1. near-interfacial V_O defect with one N atom added, a-SiO₂ on a-InGaZnO₄, 0.7 Å into the amorphous InGaZnO4 from interface 2: TASK (remark: one site in one model; one charge is only metastable; the glass itself may hold the carrier; includes a wider rearrangement of the stack; its depth differs with its charge; the same calculation in HSE06 missed its lab check) (+3/+2) charge transition level above the a-InGaZnO₄ VBM -0.33 eV